When an O atom (neighbours Ga at 1.83 Å (which has 4 O), In at 2.19 Å (6 O), In at 2.21 Å (6 O)) in InGaZnO$_{4}$ (amorphous, low density, 5.53 g/cm³) (defect-free, quenched sample 3, rearranged to a lower form, 1 eV broadening, energy scale calibrated to ZnO's measured peak) is calculated with r2SCAN with a full core hole (remark: such values missed their lab check; a learned potential made the glass), the oxygen K-edge XAS onset (0.25 Mb cross-section threshold) is 531.45 eV, the centre of gravity of the oxygen K-edge X-ray absorption spectrum over 528–548 eV is 538.22 eV, the photon energy of the 1st of 2 absorption maxima at the oxygen K edge is 533.5 eV and the energy of the 2nd of 2 maxima in the oxygen K-edge X-ray absorption spectrum is 538.8 eV.